Within MEAM (force field), LiMg (space group P-6m2, #187) (+1.5% (10-10) biaxial strain, out-of-plane dimension fixed) is found to have a strain energy of 1.224 meV/atom and a mean biaxial stress (tension positive) of 0.613 GPa.

Within DFT-PBE, K2MoCl6 (space group Fm-3m, #225) (ε_biax = +2.25% in the (111) plane) is found to have an electronic density of states near the Fermi level (within about 0.2 eV) of 0.577 states/eV per atom, a spin polarisation of the electronic states near the Fermi level of 100 % and a maximum site-projected spin moment of 1.695 Bohr magnetons.

Within MACE-MPA-0 (machine-learned potential), Ni3CuSn2 (space group P-6m2) is found to have a V/N of 14.4 Å^3/atom.

HfSiO4 (space group F-43m) (-2.25% biaxial strain in the (001) plane, other dimensions held) was studied in HSE06@PBE, where its calculated minimum direct band gap equals 6.428 eV.

Within r2SCAN+rVV10, Sn3Si4Ge7 (space group R3m, #160) (R3m ordering, 14% unlike pairs) (remark: doubtful: it includes the strain energy of another functional's geometry) is found to have a formation energy per atom of 0.09 eV/atom.

A two-dimensional (2D) nanosheet of FePTe3 (+4% in-plane uniaxial strain perpendicular to the shortest lattice vector, other dimensions fixed) was studied in DFT (LDA), where its mean nearest-neighbor separation equals 2.445 Å, its thickness d from the bottommost to the topmost atom equals 2.900 Å, its shortest P–neighbor distance in the first coordination shell equals 2.149 Å and its longest center-to-vertex distance in the P coordination polyhedron equals 2.149 Å.

Sb2PCl (space group P3m1, #156) (P = 1.5 GPa) was studied in PW91 (remark: doubtful), where its electronic density of states near the Fermi level (within about 0.4 eV) equals 0.339 states/eV per atom.

SnSi5 (space group Imm2, #44) (P = 1 GPa) was studied in optB86b-vdW, where its hole effective mass mh* harmonically averaged over directions equals 0.192 mₑ.